FeRuAl₆ (Pmn2₁) | HSE06 | median of the optical transition energies: 3.595 eV | alloy formation enthalpy from the P42/mnm parent compounds FeAl₃ and RuAl₃: 4.259 meV atom⁻¹
Mg2AgInS4 (Fmm2) | mBJ | median of the optical transition energies: 7.614 eV